BeCdGeS2O2 [C2]
functional: r²SCAN
mean electronic relative permittivity: 4.791
long-wavelength refractive index (mean over directions): 2.189

AlLiCs2Cl6 [Fm-3m, No. 225], P = 1 GPa
functional: AM05
mean electronic relative permittivity: 3.089
long-wavelength refractive index (mean over directions): 1.758
birefringence (extraordinary less ordinary index): 0.000

Zn5MgSe6 [P3m1, No. 156]
functional: SOGGA
mean electronic relative permittivity: 6.875
long-wavelength refractive index (mean over directions): 2.622
birefringence (extraordinary less ordinary index): -0.007

Mg2KBO3Br2 [R32, No. 155]
functional: r²SCAN
mean electronic relative permittivity: 2.299
long-wavelength refractive index (mean over directions): 1.516
birefringence (extraordinary less ordinary index): 0.003

ScLu3N2O3 [Cm, No. 8]
functional: r²SCAN+D3(BJ)-ATM
mean electronic relative permittivity: 5.071
long-wavelength refractive index (mean over directions): 2.252

GaNaSe2 [I-42d, No. 122]
functional: r²SCAN+D3(BJ)-ATM
mean electronic relative permittivity: 5.016
long-wavelength refractive index (mean over directions): 2.240
birefringence (extraordinary less ordinary index): -0.002

Li3Fr2IBr4 [Cm, No. 8]
functional: GGA-PBEsol
mean electronic relative permittivity: 3.189
long-wavelength refractive index (mean over directions): 1.786

Bi2KCsO4 [C2, No. 5]
functional: GGA-PBEsol
mean electronic relative permittivity: 4.042
long-wavelength refractive index (mean over directions): 2.010

SnK4GeSe2Te2 [Pm, No. 6]
functional: r²SCAN
mean electronic relative permittivity: 5.889
long-wavelength refractive index (mean over directions): 2.427

Ta3LiO8 [C2/c, No. 15]
functional: GGA-PBEsol
mean electronic relative permittivity: 5.165
long-wavelength refractive index (mean over directions): 2.273

Ga2InIr3Hf3Mg3 [Imm2, No. 44]
functional: GGA-PBEsol
remark: doubtful
mean electronic relative permittivity: 19.39
long-wavelength refractive index (mean over directions): 4.404

MgSr2Sb2 [Cmc2_1, No. 36]
functional: GGA-PBEsol
remark: doubtful
mean electronic relative permittivity: 10.05
mean lattice thermal conductivity at 300 K: 1.747 W/(m K)
mean lattice thermal conductivity at 300 K with a single isotope of each element: 1.755 W/(m K)
long-wavelength refractive index (mean over directions): 3.171

GaIn2Sc3N6 [P3m1, No. 156], under +3.38% shear between [1-100] and [0001]
functional: GGA-PBEsol
remark: doubtful
mean electronic relative permittivity: 6.899
long-wavelength refractive index (mean over directions): 2.627

AlGa2YN4 [I-4, No. 82]
functional: GAM
mean electronic relative permittivity: 5.855
long-wavelength refractive index (mean over directions): 2.420
birefringence (extraordinary less ordinary index): 0.017

BiLaLi2SeS3 [Pm, No. 6]
functional: r²SCAN
mean electronic relative permittivity: 6.797
long-wavelength refractive index (mean over directions): 2.607

Cd3BeTeS3 [R3m, No. 160]
functional: GGA-PBEsol
remark: doubtful
mean electronic relative permittivity: 6.988
long-wavelength refractive index (mean over directions): 2.643